At the r2SCAN+rVV10 with HSE06 band edges level, Ga replacing Ge (GaGe) in ordered GeTe₀.₈₇₅Se₀.₁₂₅ [R3m, no. 160] (site 9b at 0.16 0.84 0.83) shows a transition level above valence band (0/-1) of 0.00 eV and a transition level below conduction band (0/-1) of 0.62 eV.

At the r2SCAN meta-GGA level, the Ge–vacancy complex (GeGa–VO) in β-Ga₂O₃ [C2/m, no. 12] (remark: Ge_Ga–v_O(+3) is lower with its parts further apart) shows a transition level above valence band (+3/+1) of 1.18 eV.

At the r2SCAN with HSE06 band edges level, the Mg self-interstitial (Mgᵢ) in Mg₂SiO₄ [Cmc2₁, no. 36] (remark: further charges may be stable) shows a transition level above valence band (+2/0) of 4.42 eV and a transition level below conduction band (+2/0) of 2.32 eV.

According to r2SCAN with HSE06 band edges, interstitial O in anatase TiO2 [I41/amd] (remark: further charges may be stable) has a transition level above valence band (+3/0) of 1.11 eV and a transition level below conduction band (+3/0) of 2.53 eV.

According to HSE06 hybrid DFT, O replacing Sb (OSb) in chalcopyrite MgGeSb₂ has a transition level above valence band (+1/0) of 0.24 eV, a transition level below conduction band (+1/0) of 0.76 eV, a transition level above valence band (0/-1) of 0.26 eV and a transition level below conduction band (0/-1) of 0.74 eV.

According to HSE06 hybrid DFT, Al on Mg's site in MgB2C2 [Cmce] (site 8d at 0.15 0 0) has a transition level above valence band (+1/0) of 1.84 eV.

According to DD-RSH-CAM, Te vacancy in Cu2Al2TeS3 [C2] has a transition level above valence band (+2/0) of 0.87 eV, a transition level below conduction band (+2/0) of 2.06 eV, a transition level above valence band (0/-1) of 2.55 eV and a transition level below conduction band (0/-1) of 0.37 eV.

At the HSE06 hybrid DFT level, the N self-interstitial (Nᵢ) in cubic antiperovskite Sr₃BiN shows a transition level above valence band (+1/0) of 0.49 eV, a transition level below conduction band (+1/0) of 0.43 eV, a transition level above valence band (0/-1) of 0.72 eV and a transition level below conduction band (0/-1) of 0.20 eV.

At the HSE06 hybrid DFT level, a vacant S site (VS) in Bi₂Se₂S [R3m, no. 160] (remark: further charges may be stable) shows a transition level above valence band (+2/0) of 1.02 eV and a transition level below conduction band (+2/0) of 0.09 eV.

According to HSE06 hybrid DFT, interstitial Sb in GeSb2Te4 [R3m] has a transition level above valence band (+3/+1) of 0.25 eV and a transition level below conduction band (+3/+1) of 0.15 eV.

According to r2SCAN with HSE06 band edges, Li on Nb's site in ilmenite-type LiNbO3 [R-3] (remark: further charges may be stable) has a transition level above valence band (+1/-1) of 2.17 eV, a transition level below conduction band (+1/-1) of 3.33 eV, a transition level above valence band (-1/-4) of 2.30 eV and a transition level below conduction band (-1/-4) of 3.20 eV.

According to HSE06 hybrid DFT, O on P's site in AlSiP [P3m1] (site 1b at 1/3 2/3 0.09) (remark: further charges may be stable) has a transition level above valence band (+1/0) of 1.19 eV and a transition level below conduction band (+1/0) of 0.46 eV.

At the DD-RSH-CAM level, H at an interstitial site (Hᵢ) in LiBaAs [P6̄m2, no. 187] shows a transition level above valence band (+1/-1) of 0.34 eV and a transition level below conduction band (+1/-1) of 0.99 eV.

At the DD-RSH-CAM level, Sb vacancy in Ga4Sb3As [I-42m] (site 4d at 0 0.5 0.25) (remark: further charges may be stable) shows a transition level above valence band (+1/-1) of 0.23 eV and a transition level below conduction band (+1/-1) of 0.71 eV.

At the HSE06 hybrid DFT level, Co at an interstitial site (Coᵢ) in Ta₂O₅ glass (mean over sites) (remark: this method failed its lab check; a learned potential made the glass; the carrier often lies away from the defect) shows a transition level above valence band (+4/+3) of 1.16 eV, a transition level below conduction band (+4/+3) of 3.73 eV, a transition level above valence band (+4/+2) of 1.21 eV and a transition level below conduction band (+4/+2) of 3.67 eV.

At the HSE06 hybrid DFT level, Sb vacancy in In3AlSb4 [I-42m] (remark: further charges may be stable) shows a transition level above valence band (+3/+1) of 0.01 eV, a transition level below conduction band (+3/+1) of 0.82 eV, a transition level above valence band (+1/-1) of 0.63 eV, a transition level below conduction band (+1/-1) of 0.20 eV, a transition level above valence band (-1/-3) of 0.82 eV and a transition level below conduction band (-1/-3) of 0.01 eV.

At the r2SCAN with HSE06 band edges level, a vacant La site (VLa) in Ba₂LaSbO₆ [R3̄, no. 148] shows a transition level above valence band (+3/+2) of 0.66 eV, a transition level below conduction band (+3/+2) of 5.20 eV, a transition level above valence band (+2/0) of 1.18 eV and a transition level below conduction band (+2/0) of 4.68 eV.

At the r2SCAN with HSE06 band edges level, Mn on Hf's site in HfZr3O8 [P1] shows a transition level above valence band (+3/+2) of 0.16 eV, a transition level below conduction band (+3/+2) of 5.38 eV, a transition level above valence band (+2/+1) of 0.34 eV, a transition level below conduction band (+2/+1) of 5.20 eV, a transition level above valence band (+1/0) of 0.91 eV and a transition level below conduction band (+1/0) of 4.63 eV.

According to DD-RSH-CAM, the B self-interstitial (Bᵢ) in SrB₂S₄ [P2₁/c, no. 14] has a transition level above valence band (+3/+1) of 1.16 eV, a transition level below conduction band (+3/+1) of 3.33 eV, a transition level above valence band (-1/-2) of 4.06 eV, a transition level below conduction band (-1/-2) of 0.43 eV, a transition level above valence band (-2/-3) of 4.49 eV and a transition level below conduction band (-2/-3) of 0.00 eV.

At the HSE06 hybrid DFT level, a vacant O site (VO) in SrMoO₄ [P2₁/c, no. 14] (site 4e at 0.12 0.65 0.61) shows a transition level above valence band (-1/-2) of 5.49 eV and a transition level below conduction band (-1/-2) of 0.25 eV.

At the r2SCAN with HSE06 band edges level, C replacing O (CO) in two-layer pseudowollastonite (CaSiO₃) (site 8f at 0.11 0.31 0.75) (remark: further charges may be stable) shows a transition level above valence band (+4/+3) of 0.63 eV.

At the HSE06 hybrid DFT level, a vacant Hg site (VHg) in MgHgSn₂As₄ [I4̄, no. 82] (remark: further charges may be stable) shows a transition level above valence band (0/-2) of 0.22 eV and a transition level below conduction band (0/-2) of 0.24 eV.

At the DD-RSH-CAM level, a vacant N site (VN) in MgB₉N [R3̄m, no. 166] (remark: further charges may be stable) shows a transition level above valence band (+1/0) of 2.04 eV and a transition level below conduction band (+1/0) of 0.55 eV.

At the HSE06 hybrid DFT level, Cr on In's site in In3AlAs4 [P-43m] shows a transition level above valence band (+1/0) of 0.09 eV, a transition level below conduction band (+1/0) of 0.95 eV, a transition level above valence band (0/-1) of 0.49 eV and a transition level below conduction band (0/-1) of 0.54 eV.

According to HSE06 hybrid DFT, C on Bi's site in Hf2RuPdBi2 [I-42d] (remark: further charges may be stable) has a transition level above valence band (+2/+1) of 0.18 eV and a transition level below conduction band (+2/+1) of 0.37 eV.

According to HSE06 hybrid DFT, Cr replacing Ga (CrGa) in Ga₄GeSb₂Te [I4̄2m, no. 121] has a transition level above valence band (0/-1) of 0.39 eV and a transition level below conduction band (0/-1) of 0.52 eV.

At the r2SCAN meta-GGA level, the Ca–N complex (CaZr–NO) in monoclinic ZrO₂ [P2₁/c, no. 14] (remark: Ca_Zr–N_O(+5) may not be converged) shows a transition level above valence band (+5/+3) of -0.31 eV.

According to DD-RSH-CAM, a vacant Ba site (VBa) in BaSr₂MgSi₂O₈ [P3̄m1, no. 164] (remark: further charges may be stable) has a transition level above valence band (0/-1) of 2.19 eV and a transition level below conduction band (0/-1) of 6.36 eV.

According to r2SCAN+rVV10 with HSE06 band edges, S replacing Br (SBr) in WOBr₄ [I4, no. 79] has a transition level above valence band (0/-1) of 1.14 eV and a transition level below conduction band (0/-1) of 0.67 eV.

According to HSE06 hybrid DFT, Sb replacing Te (SbTe) in TeSe₂ [R3̄m, no. 166] (remark: further charges may be stable) has a transition level above valence band (+1/-1) of 0.29 eV and a transition level below conduction band (+1/-1) of 0.12 eV.

According to r2SCAN with HSE06 band edges, C replacing O (CO) in monoclinic Ba₂TiO₄ (site 4e at 0.14 0.68 0.64) (remark: further charges may be stable) has a transition level above valence band (+4/+2) of 2.78 eV, a transition level below conduction band (+4/+2) of 2.95 eV, a transition level above valence band (+2/+1) of 2.81 eV and a transition level below conduction band (+2/+1) of 2.93 eV.

According to r2SCAN meta-GGA, interstitial Co in amorphous Zr2Al2O7 (mean over sites) (remark: the same calculation in HSE06 failed its lab check; a learned potential made the glass) has a transition level above valence band (+4/+2) of 0.24 eV.